r2SCAN+rVV10 predicts that antipolar orthorhombic (Pbca) HfO2 with Ti on 12.5% of the cation sites (clamped to the polar phase's (111) plane at 0% biaxial strain, in its own lowest orientation, one quasi-random Hf28Ti4O64 cell) has a mean Bader charge of Ti of 2.36 e, a mean Bader charge of Hf of 2.73 e and a mean Bader charge of O of -1.34 e.